Simulation summary

## GaAl$_{5}$N$_{6}$ in P31m
HSE06@PBE results
calculated band gap: 5.1 eV

## Al3Ta3N8 in Pm, neutral Al vacancy (site 3 of 3), 42-atom cell
r²SCAN0 results
remark: doubtful
calculated widest gap near the Fermi level: 1.752 eV